Calculated properties

gaseous GaBr3(NCMe), NCMe: acetonitrile | PBE0-D3(BJ) | coordination bond length Ga-Br, central atom to ligand: 2.289 Å | coordination bond length Ga-N, central atom to ligand: 2.071 Å | IAO charge on the central Ga: 0.60 e | net Bader charge on the Ga center: 1.52 e
gaseous GaBr3(AsH3) | PBE0-D3(BJ) | coordination bond length Ga-Br, central atom to ligand: 2.291 Å | coordination bond length Ga-As, central atom to ligand: 2.591 Å | IAO charge on the central Ga: 0.47 e | net Bader charge on the Ga center: 1.38 e
gaseous GaBr3(NHMe2) | PBE0-D3(BJ) | coordination bond length Ga-Br, central atom to ligand: 2.301 Å | coordination bond length Ga-N, central atom to ligand: 2.059 Å | IAO charge on the central Ga: 0.58 e | net Bader charge on the Ga center: 1.49 e
gaseous GaBr3(NH3) | PBE0-D3(BJ) | coordination bond length Ga-Br, central atom to ligand: 2.296 Å | coordination bond length Ga-N, central atom to ligand: 2.066 Å | IAO charge on the central Ga: 0.60 e | net Bader charge on the Ga center: 1.49 e
gaseous GaBrI, name: bromoiodogallium | ωB97X-D3(BJ) | Ga–Br distance: 2.301 Å | Ga–I distance: 2.489 Å | angle between the Ga–Br and Ga–I bonds: 119 degrees